{"formula": "Nb2W2S5Te3", "sg": "Cm", "xc": "PET-OMat-S (machine-learned potential)", "remark": "doubtful: it includes the strain energy of another functional's geometry", "ΔE_f [eV per atom]": -0.66}
{"formula": "rock-salt InN", "sg": "Fm-3m", "case": "(001) surface, 9.3 Å film", "xc": "PW91", "remark": "doubtful", "electronic DOS in a window of about ±0.2 eV centered on the Fermi energy [states/eV per atom]": 0.129}